Simulation summary

Task: estimate the r2SCAN+rVV10 result for the reaction OH(surface) + 1/2 F2(g) → F(surface) + 1/2 O2(g) + 1/2 H2(g) on OH-terminated a-SiO2 (rearranged) after substitution of F for 2.8 OH per nm² (in-plane supercell area: 1.45 nm2) (remark: not checked against measurements; one patch of a glass that a learned potential made).
Answer: avg. reaction energy, zero to current coverage -0.69 eV

Q: What does rev-vdW-DF2//r2SCAN+rVV10 give for the reaction HF(g) → F(surface) + 1/2 H2(g) on initially bare Al(111), after adsorbing 3.6 F per nm² (0.83 nm² cell) (remark: r2SCAN+rVV10 missed its lab check; a rebuilt layer, which a real surface needn't reach)?
A: The avg. reaction energy, zero to current coverage is -1.52 eV.

Q: What does (RPA+rSE)@PBEsol//r2SCAN+rVV10 give for the reaction O(surface) + 2 HBr(g) → 2 Br(surface) + H2O(g) on initially bare monoclinic HfO2(-111), after replacing 0.8 O per nm² by 2 Br each (1.31 nm² cell) (remark: not checked against measurements; rSE may overbind here)?
A: The avg. reaction energy, zero to current coverage is -2.32 eV.

Q: What does RPBE//r2SCAN+rVV10 give for the reaction F(g) → F(surface) on F/Si(100), coverage 3.4 F nm⁻², adsorbed on the clean p(2×2) buckled-dimer reconstruction (in-plane supercell area: 1.18 nm2) (remark: r2SCAN+rVV10 missed its lab check on metals)?
A: The avg. reaction energy, zero to current coverage is -5.36 eV.